Calculated properties

crystal & symmetry & case & functional & remark & result \\
\hline
rock-salt TiC & Fm-3m & +1.5% uniaxial strain along [110] & MEAM (force field) & - & lowest optical phonon at the zone centre (negative if imaginary) 683.3 cm⁻¹ \\
ZrSi2 & P6_222, hexagonal & - & HSE06 & - & density of states within about 0.2 eV of the Fermi level 0.333 states/eV per atom \\
La3FeNiAu2 & Cm & - & PBEsol & not the ground state & calculated band gap 0.00 eV \\
Si5C2Ge3 & R3m, rhombohedral & pressurized to 8 GPa & r2SCAN+SOC & - & calculated band gap 0.00 eV \\